First-principles data

Calculations on gaseous GaCl(AsH3) (name: (arsine)chlorogallium) with G0W0@ωB97X-D3(BJ)//ωB97X-D3(BJ) (remark: not checked against measurements) yield an ionization energy of occupied level 8, counted from the highest, degenerate levels grouped of 23.8 eV, an ionization energy of occupied level 9, counted from the highest, degenerate levels grouped of 26.2 eV and an ionization energy of occupied level 10, counted from the highest, degenerate levels grouped of 26.5 eV.